Simulation summary

Pd$_3$ZnIn$_2$ [P4/mmm, no. 123], Ni substituting for Pd (Ni$_{\mathrm{Pd}}$) (next to 4 In, 6 Pd and 4 Zn), site fraction 1/12 by DFT-HSE06 → density of electronic states g(E) within roughly 0.4 eV on either side of the Fermi level 0.301 states/eV per atom
Cu7In [Fm-3m], neutral In vacancy, 32-atom cell by DFT-PBEsol → density of electronic states g(E) within roughly 0.4 eV on either side of the Fermi level 0.302 states/eV per atom
Ti$_2$TaAl$_3$ [Cmmm, no. 65], neutral vacant Al site (Va$_{\mathrm{Al}}$) (next to 4 Al, 4 Ta and 4 Ti), supercell of 36 atoms by DFT-r2SCAN → density of electronic states g(E) within roughly 0.4 eV on either side of the Fermi level 0.652 states/eV per atom
Ni$_3$In [Pm$\bar{3}$m, no. 221], Mn substituting for Ni (Mn$_{\mathrm{Ni}}$), 4.17% Mn-doped by DFT-r2SCAN → density of electronic states g(E) within roughly 0.4 eV on either side of the Fermi level 0.722 states/eV per atom, electron spin polarization in an energy window around E$_F$ -43.20 %, total spin magnetic moment of the cell 10 Bohr magnetons, highest spin moment of any atom 3.784 Bohr magnetons
AgCuAl$_6$ [Fm$\bar{3}$m, no. 225], Pt substituting for Cu (Pt$_{\mathrm{Cu}}$), site fraction 1/4 by WC (remark: doubtful) → density of electronic states g(E) within roughly 0.4 eV on either side of the Fermi level 0.375 states/eV per atom
SrPdGa$_2$Si [C2, no. 5] by DFT-r2SCAN → density of electronic states g(E) within roughly 0.4 eV on either side of the Fermi level 0.313 states/eV per atom, modulus of rigidity (Hill average) 38.64 GPa, aggregate Young's modulus Y (VRH) 99.97 GPa, Poisson's ratio (Voigt–Reuss–Hill average) 0.294, polycrystalline P-wave velocity 4.619 km/s, isotropic aggregate V$_S$ 2.497 km/s
Zr$_4$SiC$_2$ [P2$_1$/m, no. 11], neutral Si on the C site (Si$_{\mathrm{C}}$), supercell of 28 atoms by DFT (LDA) → density of electronic states g(E) within roughly 0.4 eV on either side of the Fermi level 0.492 states/eV per atom
Nb6WAl [Pm-3], Ga substituting for Al, 1 in 4 by DFT-PBEsol → density of electronic states g(E) within roughly 0.4 eV on either side of the Fermi level 0.818 states/eV per atom
Ti$_4$WC$_4$N [R$\bar{3}$m, no. 166], S substituting for N (S$_{\mathrm{N}}$), site fraction 1/4 by MGGAC → density of electronic states g(E) within roughly 0.4 eV on either side of the Fermi level 0.330 states/eV per atom
Pd$_9$Cu$_2$Zn [P4/mmm, no. 123] by DFT-HSE06 → density of electronic states g(E) within roughly 0.4 eV on either side of the Fermi level 0.658 states/eV per atom
B2 TiRu [Pm$\bar{3}$m, no. 221], Mn substituting for Ti (Mn$_{\mathrm{Ti}}$), 25% Mn-doped by MS2 → density of electronic states g(E) within roughly 0.4 eV on either side of the Fermi level 0.401 states/eV per atom, electron spin polarization in an energy window around E$_F$ 42.41 %, total spin magnetic moment of the cell 3.406 Bohr magnetons, highest spin moment of any atom 3.314 Bohr magnetons
La$_2$YSn [P4/mmm, no. 123] by DFT-PBEsol → density of electronic states g(E) within roughly 0.4 eV on either side of the Fermi level 1.199 states/eV per atom, modulus of rigidity (Hill average) 30.23 GPa, aggregate Young's modulus Y (VRH) 75.42 GPa, elastic constant C$_{11}$ 75.90 GPa, elastic constant C$_{12}$ 27.76 GPa, elastic constant C$_{13}$ 39.58 GPa
Au3Cu [Pm-3m], Hf substituting for Au, 3.7% Hf by r2SCAN+D3(BJ)-ATM → density of electronic states g(E) within roughly 0.4 eV on either side of the Fermi level 0.299 states/eV per atom
Ti$_2$Sn [Cmcm, no. 63], Ga substituting for Sn (Ga$_{\mathrm{Sn}}$), site fraction 1/12 by DFT-r2SCAN → density of electronic states g(E) within roughly 0.4 eV on either side of the Fermi level 1.016 states/eV per atom
Pd$_3$Ge$_4$ [R$\bar{3}$m, no. 166], Cd substituting for Pd (Cd$_{\mathrm{Pd}}$) (next to 7 Ge and 1 Pd), site fraction 1/12 by vdW-DF-cx → density of electronic states g(E) within roughly 0.4 eV on either side of the Fermi level 0.397 states/eV per atom
V$_5$P$_3$ [P6$_3$/mcm, no. 193], neutral vacant vanadium site (Va$_{\mathrm{V}}$) (15-fold site), supercell of 32 atoms by DFT (LDA) → density of electronic states g(E) within roughly 0.4 eV on either side of the Fermi level 0.904 states/eV per atom